We ran rev-vdW-DF2 on SiH$_{3}$ on rhodium(111) with a Me-amd precoverage of 2.5 per nm² (1.57 nm² cell, Me-amd: N,N'-dimethylacetamidinate) (remark: a bond is so stretched that an adsorbate may be little more than its pieces) and found that its adsorbate net charge from Bader charge analysis is 0.60 e, its change in surface work function after adsorption is 0.01 eV and its highest-frequency harmonic mode of the adsorbate is 2043 cm-1.
We ran transition-state theory on RPBE//r²SCAN+rVV10 on the reaction O-Zr(NMe2)3* → O-ZrH(NMe2)2* + MeN=CH2 (β-hydride elimination; following O-H* + Zr(NMe2)4 → O-Zr(NMe2)3* + HNMe2; the grafted Zr is bonded to two O of the surface) on hydroxylated monoclinic ZrO$_{2}$($\bar{1}$11) surface bearing 4.5 bridging OH per nm² (1.33 nm² cell) (remark: not checked against measurements) and found that its log₁₀[k(100 °C)/s⁻¹] for the barrier-crossing step is -13.5, its log₁₀[k(200 °C)/s⁻¹] for the barrier-crossing step is -8.0, its log₁₀[k(300 °C)/s⁻¹] for the barrier-crossing step is -4.4 and its log₁₀[k(400 °C)/s⁻¹] for the barrier-crossing step is -1.9.
We ran r²SCAN+rVV10//rev-vdW-DF2 on the elementary step CH$_{3}$CCH* → CH$_{3}$CC* + H* on NiAl(110) (Al/Ni termination, Al(CH$_{3}$) precoverage 5.3 nm⁻²) (0.94 nm² cell) (remark: the same calculation in rev-vdW-DF2 missed its lab check on clean surfaces' barriers; the layer rearranges into a higher form than its reference, and a lower one may exist) and found that its barrier height from the adsorbed reactant to the transition state is 1.57 eV, its E$_{TS}$ − E(separately adsorbed products) is 1.26 eV and its change in transition-state energy from the clean surface, with both energies relative to the gas is 0.60 eV.
We ran DFT (r2SCAN) on S incorporated on the O sublattice paired with Na incorporated on the Zn sublattice (S$_{O}$–Na$_{Zn}$) in OZn (charge +1, C1 symmetry) and found that its S-O bond distance at the defect site is 1.722 Å and its total spin moment m$_{spin}$ is 0 μ_B.
We ran r²SCAN-D4/SMD//B3LYP-D4 on the aqueous reaction HF + In(OH)2(OInCl2(H2O))(H2O) → InFCl2(H2O) + In(OH)3(H2O) (undissociated molecules at 1 mol/L in pure water, no explicit solvent) (remark: checked against only a few measurements; the continuum hydrates HF too weakly) and found that its Gibbs free energy of reaction at 25 °C is 8.1 kJ/mol.
When an O vacancy near the interface of amorphous HfO2 on amorphous In2O3 (2.0 Å into the amorphous HfO2 from interface 1) is calculated with hybrid DFT (HSE06) (remark: one site in one model; one charge is only metastable; includes a wider rearrangement of the stack; a lower structure may be missing; this method missed its lab check), the +2/0 trap level above the valence band edge of amorphous In$_{2}$O$_{3}$ is 3.35 eV.
We ran r²SCAN ΔSCF on r²SCAN+rVV10 geometries on a Br atom (in Br3Ti; bonded to Ti; accepting an H bond from O) of the adsorbed product of the step O-H* + TiBr4 → O-TiBr3* + HBr on OH-terminated anatase TiO$_{2}$(001) (4.7 terminal OH nm⁻²) (coverage 0.78 per nm²) (remark: its lab check passed, but had no case like this; the real surface's full reconstruction is left out; the product may have lower forms) and found that its Br 3d5/2 binding energy (referenced to the vacuum level of the adsorbate-free surface, calibrated to one measured line) is 74.59 eV.
We ran transition-state theory with Eckart tunneling on ωB97M-V//ωB97X-D3(BJ) on the gas-phase abstraction Cu(P(CH3)3)(acac) + OH → Cu(CH3C(O)CHC(CH2)O)(P(CH3)3) + H2O (acac: acetylacetonate) (remark: not checked against measurements) and found that its common logarithm of the limiting high-pressure reaction probability per collision at 100 °C is -3.4, its common logarithm of the limiting high-pressure reaction probability per collision at 200 °C is -3.5, its common logarithm of the limiting high-pressure reaction probability per collision at 300 °C is -3.6 and its common logarithm of the limiting high-pressure reaction probability per collision at 400 °C is -3.6.
When 4H-SiC (P63mc) with a substitutional O concentration of 1.3×10²¹/cm³ (2.78% of C lattice sites) (periodic array of neutral dopants, site beside 4 Si (quasi-cubic), at the undoped r2SCAN lattice, site symmetry m, no spin-orbit coupling) is calculated with HSE06 on r²SCAN geometries (remark: not checked against measurements; another form is close in energy, and other methods may prefer it), the dopant-induced VB edge shift (host-core reference) is -0.081 eV, the retained spectral weight at the valence band maximum (VBM) is 91 %, the proportion of the VBM wavefunction residing on O is 1.0 %, the conduction-band shift ΔE$_{c}$ relative to the undoped crystal, aligned at the host cores is -0.010 eV, the band-unfolding weight of the CBM state is 93 % and the O character of the CBM is 1.1 %.
When interstitial Rh in 4H-SiC [P63mc] (4H polytype, charge +2, spin 1/2, about Cs symmetry) is calculated with PBEsol on HSE06 geometries, the total spin population on the C atoms is 0.33 electrons, the total spin population on the Rh atoms is 0.44 electrons and the total spin population on the Si atoms is 0.23 electrons.
We ran CCSD(T)//ωB97X-D3(BJ) on the polar dissociation of an isolated WOCl$_{4}$(OH$_{2}$) molecule to WOCl$_{3}$(OH$_{2}$)⁺ and Cl⁻ by electron impact (remark: not checked against measurements; some of this molecule's thresholds have a large triples correction) and found that its 0 K thermochemical threshold energy is 7.01 eV.
When SiH$_{4}$ on Si-terminated tetragonal MoSi$_{2}$(112) with 6.5 preadsorbed I atoms per nm² (1.24 nm² cell) is calculated with rev-vdW-DF2 (remark: the surface itself rearranges; the layer has a lower arrangement that the search missed), the d$_{max}$(Si-H) within the adsorbate is 1.50 Å.
When an O vacancy near the interface of Al2O3 on As-terminated GaAs(001) (1.8 Å into the amorphous Al2O3 from interface 1, the upper As-terminated (001) face of GaAs against Al2O3) is calculated with DFT (r2SCAN) (remark: one site in one model; one charge is only metastable; the glass itself may hold the carrier; the same calculation in HSE06 missed its lab check), the (0/-1) charge transition level above the VBM of GaAs is 1.24 eV.
We ran DFT (r2SCAN) on N incorporated on the O sublattice paired with Mg incorporated on the Ga sublattice (N$_{O}$–Mg$_{Ga}$) in monoclinic Ga$_{2}$O$_{3}$ (charge 0, on the O site with 3 Ga at 1.84 to 1.94 Å and the Ga site with 6 O at 1.94 to 2.07 Å, atom: Ga with 3 O at 1.84 to 1.88 Å and 1 N at 1.93 Å, 1.9 Å from the defect) and found that its ground-state Bader charge of Ga is 1.83 e and its change in Ga Bader charge relative to the perfect crystal is -0.08 e.
When gaseous Re(NH2) (name: amidorhenium) is calculated with G0W0@ωB97X-D3(BJ)//ωB97X-D3(BJ) (remark: not checked against measurements), the negative of the energy of occupied level 1 relative to vacuum, counted from the highest, degenerate levels grouped is 6.7 eV, the negative of the energy of occupied level 2 relative to vacuum, counted from the highest, degenerate levels grouped is 8.0 eV, the negative of the energy of occupied level 3 relative to vacuum, counted from the highest, degenerate levels grouped is 8.8 eV, the negative of the energy of occupied level 4 relative to vacuum, counted from the highest, degenerate levels grouped is 9.4 eV, the negative of the energy of occupied level 5 relative to vacuum, counted from the highest, degenerate levels grouped is 10.3 eV and the negative of the energy of occupied level 6 relative to vacuum, counted from the highest, degenerate levels grouped is 11.5 eV.
We ran LAK on r²SCAN geometries on a Zn atom (bonded to 4 O; 3.97 Å from the defect) at an O vacancy holding one H (charge -1; as H on metal; the missing O was bonded to 3 In and 1 Zn; nearest metals In at 2.0 Å, Zn at 2.4 Å, In at 2.4 Å, In at 2.5 Å and Zn at 2.9 Å) in non-crystalline In–Ga–Zn oxide with [In]:[Ga]:[Zn] = 2:1:3 (remark: such values missed their lab check; a learned potential made the glass; metals trap two of the electrons, and in HSE06 such forms are almost never as stable as charge +1; includes a lasting rearrangement of the glass) and found that its C_Q (e²qQ/h) of ⁶⁷Zn is 30.6 MHz.
When an O atom (bonded to 3 Ga and 1 Zn; 3.20 Å from the defect) at interstitial H (charge +1; as a hydroxyl; nearest metals Zn at 2.4 Å, In at 2.6 Å, Zn at 2.8 Å, Ga at 3.2 Å and Ga at 3.4 Å) in non-crystalline In–Ga–Zn oxide with [In]:[Ga]:[Zn] = 3:2:1 is calculated with LAK on r²SCAN geometries (remark: such values missed their lab check; a learned potential made the glass), the nuclear quadrupole coupling constant C_Q of ¹⁷O is 4.06 MHz.
We ran HSE06 on r²SCAN geometries on an O atom (of a hydroxyl; neighbours Ga at 1.92 Å (which has 5 O), Ga at 2.17 Å (5 O); H at 0.970 Å; 0.97 Å from the defect) at interstitial H (charge -1; as a hydroxyl; nearest metals Ga at 2.3 Å, Ga at 2.3 Å, Zn at 3.0 Å, Ga at 3.0 Å and Ga at 3.1 Å) in amorphous Ga-Zn mixed oxide with a molar Ga-to-Zn ratio of 5:1 (remark: such values missed their lab check; a learned potential made the glass; the structure isn't a minimum in HSE06; metals trap two of the electrons) and found that its nuclear quadrupole coupling constant C_Q of ¹⁷O is 6.43 MHz and its EFG tensor asymmetry is 0.75.
We ran HSE06 on r²SCAN geometries on an O atom (bonded to 1 In and 2 Ga; 2.69 Å from the defect) at an O vacancy holding two H (charge 0; as two H on metals; the missing O was bonded to 1 In, 2 Ga and 1 Zn; nearest metals Ga at 2.0 Å, Ga at 2.2 Å, In at 2.3 Å, Zn at 2.8 Å and Ga at 3.4 Å) in non-crystalline In–Ga–Zn oxide with [In]:[Ga]:[Zn] = 2:3:1 (remark: such values missed their lab check; a learned potential made the glass) and found that its nuclear quadrupole coupling constant C_Q of ¹⁷O is 5.28 MHz.
When vacancy-mediated Rh diffusion in NNb [#187] (on Nb's site, paired with a vacancy of Nb) is calculated with optB86b-vdW on r²SCAN geometries (remark: not checked against measurements), the solute–vacancy binding enthalpy at 0 K (positive when the pair is bound) is 0.87 eV.
When Y incorporated on the Zr sublattice paired with La incorporated on the Zr sublattice (Y$_{Zr}$–La$_{Zr}$) in HfO$_{4}$Zr [#7] (polar orthorhombic phase, Hf and Zr in alternate (001) planes, charge -1, spin 1/2, about C1 symmetry, nucleus: La with 8 O at 2.29 to 2.94 Å, part of the defect, 2.29 Å from the atom with the most spin) is calculated with DD-PBE0 on HSE06 geometries (remark: this charge is never the stable one), the net unpaired spin inside the atomic Voronoi polyhedron is 0.035 electrons.
When tetragonal (P42/nmc) ZrO2 with N on 3.12% of the anion sites and F on 3.12% of the anion sites (stress-free, Zr32O60N2F2 cell) is calculated with HSE06 on r²SCAN+rVV10 geometries (remark: not checked against measurements), the theoretical E$_{gap}$ (counting any defect levels) is 5.12 eV.
When Si–Si bond cleavage in the silicon cluster model Si(SiH$_{3}$)F$_{2}$-SiH$_{3}$ by two HF molecules in aqueous solution (3 further explicit waters, etchant at 1 mol/L, its parts already together, associative path) is calculated with DLPNO-CCSD(T)/CBS//B3LYP-D4 plus ωB97M-V/SMD solvation (remark: this method missed its lab check), the G$_{rel}$ of the reactant complex (RC) at 25 °C, with the infinitely separated reactants set to zero is 32.0 kJ/mol.
We ran ωB97M-V/SMD//B3LYP-D4 with no outer waters and a literature proton hydration energy on the loss of H⁺ and H$_{2}$O from [Sn(HSO$_{4}$)(H$_{2}$O)$_{4}$]⁺ to give [Sn(SO$_{4}$)(H$_{2}$O)$_{3}$] in water (ligand, in any protonation state: sulfate) (remark: this method missed its lab check; the method's mean absolute error on like measurements is 4.1 log units) and found that its −log K$_{a}$ at 25 °C is -8.4 and its standard-state reaction Gibbs free energy (25 °C) is -47.7 kJ/mol.